cubic zinc sulfide, Nb-on-Zn substitution (NbZn) by DFT (r2SCAN) (remark: the spin is unsure) => local magnetic moment on the Nb atom in charge state 0, within its PAW sphere 1.85 μ_B